{"compound": "cation–anion co-doped tetragonal Hf0.5Zr0.5O2 (P42/nmc) with Y on 3.12% of cation sites and H on 1.56% of anion sites", "system": "stress-free, one quasi-random Zr16Hf15YO63H cell", "method": "r²SCAN+rVV10", "mean Bader charge of Zr [e]": 2.69}
{"compound": "amorphous multicomponent oxide with In, Ga and Zn cations in a mole ratio of 5:1:3", "system": "O atom (neighbours Zn at 2.00 Å (which has 4 O), In at 2.18 Å (6 O), In at 2.22 Å (6 O), In at 2.25 Å (5 O)), defect-free, quenched sample 5, 1 eV broadening, energy scale calibrated to ZnO's measured peak", "method": "r²SCAN with a full core hole", "remark": "such values missed their lab check; a learned potential made the glass", "onset of the O K-edge absorption (where the cross-section reaches 0.25 Mb) [eV]": 531.28, "centroid of the O K-edge absorption (over 528 to 548 eV) [eV]": 538.28, "peak energy of the O K-edge absorption (1st of 2 peaks) [eV]": 532.7, "peak energy of the O K-edge absorption (2nd of 2 peaks) [eV]": 538.1}
{"compound": "amorphous multicomponent oxide with In, Ga and Zn cations in a mole ratio of 3:2:1", "system": "O atom (neighbours Ga at 1.82 Å (which has 4 O), Ga at 1.93 Å (4 O), In at 2.08 Å (5 O); 2.7 Å from the defect) at an O vacancy (charge +2; the missing O was bonded to 2 In and 1 Ga; nearest metals In at 2.0 Å, In at 2.4 Å, Ga at 2.6 Å, Ga at 3.0 Å and Ga at 3.4 Å)", "method": "r²SCAN with half a core hole", "remark": "such values missed their lab check; a learned potential made the glass", "shift of the onset of the O K-edge absorption (relative to the same atom without the defect) [eV]": -0.11, "shift of the centroid of the O K-edge absorption (relative to the same atom without the defect) [eV]": -0.13}
{"compound": "Mo(110)-(2×1)-O surface, 0.5 ML O in threefold hollows", "system": "band of the S-H stretch of SH bonded to three Mo (one mode per cell) at the reacting site after the step H2S → SH* + H* (H2S dissociates at a bond to H), 1.1 nm² cell", "method": "r²SCAN+rVV10", "remark": "not checked against measurements; the product may have lower forms", "infrared intensity (per cell, field normal to the surface) [km/mol]": 0.5}
{"compound": "crystalline PbF2", "space_group": "Fm-3m", "system": "etch reaction PbF2(s) + 2 HNMe2(g) → Pb(NMe2)2(g) + 2 HF(g)", "method": "HSE06-D3(BJ)//r²SCAN+rVV10", "remark": "only r2SCAN+rVV10 has a lab check's verdict", "overall reaction energy per atom removed [eV]": 4.09}
{"compound": "interstitial O near the orthorhombic Hf0.5Zr0.5O2(100)/amorphous SiO2 interface", "system": "1.6 Å into the orthorhombic Hf0.5Zr0.5O2 from interface 2, bonded to 2 Hf + 1 O + 1 Zr at charge +2, bonded to 1 Hf + 2 Zr at charge -2", "method": "HISS", "remark": "one site in one model; a metastable level in HSE06; includes a wider rearrangement of the stack; the defect moves or rebonds away from this site; the same calculation in HSE06 missed its lab check", "transition level above valence band of orthorhombic Hf0.5Zr0.5O2 (0/-1) [eV]": 3.32, "transition level above valence band of orthorhombic Hf0.5Zr0.5O2 (-1/-2) [eV]": 2.02}
{"compound": "polar orthorhombic (Pca21) HfO2 with La on 6.25% of the cation sites and compensating vacancies on 1.56% of the O sites", "system": "(001) film at -2% biaxial strain, one quasi-random Hf30La2O63 cell, uniform polarization reversal with the polar and spacer layers swapping roles", "method": "r2SCAN meta-GGA", "remark": "not checked against measurements", "switching barrier [meV per formula unit]": 80.9, "energy of the reversed state relative to the start, with the dopants left in place [meV per formula unit]": 40.3, "spontaneous polarization (half the charge switched along c) [μC/cm²]": 53.2}
{"compound": "ferroelectric Pca2_1 Hf0.5Zr0.5O2(001) film sandwiched between W(110) electrodes under short-circuit conditions", "system": "8 cation planes thick, ordered alloy, bcc W strained to fit the film, abrupt single-domain model, polarization counted from cubic fluorite, with Al in place of all the outermost cations and 1/2 O removed for each outermost cation at its top interface, polarized toward the top interface", "method": "RPBE on r²SCAN+rVV10 geometries", "remark": "the same calculation in HSE06 missed its lab check", "electron barrier (interface that the polarization points toward) [eV]": 1.48}
{"compound": "clean ZrN(100) surface", "system": "ordered monolayer of the thiol C12H26S (R-SH → RS* + ½ H2, R = dodecyl), 4.77 molecules per nm², 1 per cell", "method": "r²SCAN+rVV10 on rev-vdW-DF2 geometries", "remark": "this kind of calculation missed its lab check; such changes were mostly too negative", "change in work function on coating [eV]": 1.05}
{"compound": "Hf0.5Zr0.5O2:(Al,H) in the polar Pca2₁ phase, 6.25% cation-site Al and 3.12% anion-site H", "system": "stress-free, one quasi-random Hf15Zr15Al2O62H2 cell, single domain, axis 1 the long one and 3 along the polarization as counted from fluorite", "method": "DFT-LDA", "remark": "not checked against measurements", "elastic constant C11 [GPa]": 381, "elastic constant C22 [GPa]": 392, "elastic constant C33 [GPa]": 386, "elastic constant C23 [GPa]": 137, "elastic constant C13 [GPa]": 127, "elastic constant C12 [GPa]": 155}
{"compound": "initially bare TiN(100), then modified (N replaced by 2 O: 5.6 per nm²)", "system": "recoil ejection of Ti from the surface, kick along the outward normal to the Ti atom, which has 1 Ti-N and 4 Ti-O bonds to the surface and is outermost, 0.71 nm² cell at 0 K", "method": "r²SCAN+rVV10 on r²SCAN geometries", "remark": "not checked against measurements; the free atom's calculated spin isn't the real one's", "frozen-atom removal energy (to take neutral Ti far away with every atom frozen) [eV]": 15.57}
{"compound": "hafnon (HfSiO4)", "system": "platinum substitutional on silicon", "method": "DD-RSH-CAM", "emission width at 300 K (electron capture at charge 0) [eV]": 0.89}